First-principles data

| Compound | System | Method | Remark | Log10 of the forward rate constant in s⁻¹ (200 °C) | Log10 of the forward rate constant in s⁻¹ (300 °C) | Log10 of the forward rate constant in s⁻¹ (400 °C) |
|---|---|---|---|---|---|---|
| reaction H2* → 2 H* on Si-terminated TaSi2(10-12) precovered with 15.7 H per nm² | 1.53 nm² of surface per periodic cell | harmonic transition-state theory on r2SCAN+rVV10//rev-vdW-DF2 | the same calculation in rev-vdW-DF2 missed its lab check on clean surfaces' barriers; the surface itself rearranges; the layer rearranges into a lower form than its reference; the layer has a lower arrangement that the search missed; counts from the reactant's rearranged layer; the search may have missed a lower arrangement of the layer; DFT didn't follow the whole path | -0.7 | 1.0 | 2.3 |